{"compound": "Ca2Ni16Ga", "space_group": "R3m, #160", "method": "r²SCAN", "energy of the cheapest swap of two unlike atoms [eV]": -0.11}
{"compound": "Sc3CoGe2", "space_group": "Pnma, #62", "method": "r²SCAN", "energy of the cheapest swap of two unlike atoms [eV]": 1.59}
{"compound": "Ag2ZnGeTe4", "space_group": "I-4, #82", "method": "r²SCAN", "energy of the cheapest swap of two unlike atoms [eV]": 0.33}
{"compound": "Cs3AuPb4", "space_group": "Pmmn, #59", "method": "r²SCAN", "energy of the cheapest swap of two unlike atoms [eV]": 1.26}
{"compound": "ZnInAsTe", "space_group": "R3m, #160", "method": "r²SCAN+rVV10", "energy of the cheapest swap of two unlike atoms [eV]": 0.33}
{"compound": "Fe3Pb2", "space_group": "R-3m, #166", "method": "r²SCAN", "energy of the cheapest swap of two unlike atoms [eV]": 1.46}
{"compound": "La6Rh3Au", "space_group": "Amm2, #38", "system": "elements: metals", "method": "r²SCAN", "energy of the cheapest swap of two unlike atoms [eV]": -0.07}
{"compound": "V6MnGe", "space_group": "Pmna, #53", "system": "elements: metals", "method": "r²SCAN", "energy of the cheapest swap of two unlike atoms [eV]": 0.02}